According to r2SCAN+U, K9Co7O16 (P2) has a bulk modulus of 50 GPa. According to r2SCAN+rVV10, Fr2KSb (P4/nmm) has a density of 5.58 g/cm³ and an energy above competing phases of -8 meV/atom. According to r2SCAN, BaSr2Mn4Cd2As4 (I4/mmm) has a density of 5.49 g/cm³, an energy above competing phases of 58 meV/atom, a cohesive energy of 3.26 eV/atom and a states at Fermi level of 0.33 per eV per atom. According to r2SCAN+rVV10, NbVS4 (Pmma) (remark: the magnetic order is undecided) has a magnetic moment of 0.30 μB per atom.